First-principles data

formula, symmetry, system, theory, work function Φ [eV], measured
tetragonal WGeSi(1 0 0) surface, I4mm, 6.6 Å film, DFT-PBE, 4.85, -
β-tin(1 1 0) surface, -, 6.3 Å film, DFT-PBEsol, 4.13, "Sn (β (white), I41/amd): work function = 4.42 eV (photoelectric)"
WNb, -, "thin (100)-oriented layer, about 10 Å thick, with Ni for the outermost Nb", DFT (LDA), 4.17, -
Mo4Ag, Fmmm, "(010) surface, 4.4 Å film", DFT (LDA), 4.90, -